DFT results

tetragonal Ba₃Ru₂O₇ in I4/mmm, No. 139 by DFT-PBEsol => ρ_calc 7.106 g/cm³, mean nearest-neighbour distance 2.186 Å, unit-cell edge length a 4.001 Å, c-axis length 21.20 Å, average distance from the Ba site to its first coordination shell 2.801 Å
tetragonal TiW in P4/mmm, No. 123 by DFT-PBE => unit-cell edge length a 2.685 Å, c-axis length 4.587 Å, ρ_calc 11.64 g/cm³, mean nearest-neighbour distance 2.685 Å, closest interatomic contact involving tungsten 2.685 Å